With DFT (r2SCAN), we obtain for ordered Mg0.875Cd0.125 in P-6m2 a formation energy of -0.04 eV atom⁻¹.

Calculations on TlGaFe6 in P4/mmm with PET-OMat-S (machine-learned potential) yield a formation energy of 0.14 eV atom⁻¹.

Calculations on OsAsP in P2/m with DFT (r2SCAN) yield a formation energy of -0.41 eV atom⁻¹.

With DFT (r2SCAN), we obtain for IrGdCa2 in Cmcm a formation energy of -0.39 eV atom⁻¹.

With optB88-vdW, we obtain for GeSi6C6Sn in R3m a formation energy of 0.17 eV atom⁻¹.

Calculations on B3Al5As3Sb5 in R3m with PET-OMat-S (machine-learned potential) yield a formation energy of 0.12 eV atom⁻¹.

With DFT (LDA), we obtain for IrTi5 in P4/mmm (remark: doubtful: it includes the strain energy of another functional's geometry) a formation energy of -0.30 eV atom⁻¹.

Calculations on MnMoV6 in Cmmm with PET-OMat-S (machine-learned potential) yield a formation energy of -0.10 eV atom⁻¹.

With DFT-PBEsol, we obtain for Al2PtTa6 in P-62m a formation energy of -0.18 eV atom⁻¹.

With DFT (r2SCAN), we obtain for AlIn4P4Sb in Imm2 a formation energy of -0.37 eV atom⁻¹.

With DFT-PBEsol, we obtain for SnBa in R-3m a formation energy of -0.35 eV atom⁻¹.

Calculations on HfPt6Ag in Cmmm (Cmmm order) with mBEEF (remark: doubtful: it includes the strain energy of another functional's geometry) yield a formation energy of -0.56 eV atom⁻¹.

With DFT (r2SCAN), we obtain for Al5S6 in C2/m a formation energy of -0.88 eV atom⁻¹.

With hybrid DFT (HSE06), we obtain for CBr2Se4 in Pna21 (remark: doubtful: it includes the strain energy of another functional's geometry) a formation energy of 0.14 eV atom⁻¹.

With MS1, we obtain for NiGe2F6 in C2/m (remark: doubtful: it includes the strain energy of another functional's geometry) a formation energy of -2.02 eV atom⁻¹.

Calculations on CuSr2SeO6 in I4/m with DFT (LDA) (remark: doubtful: it includes the strain energy of another functional's geometry) yield a formation energy of -2.00 eV atom⁻¹.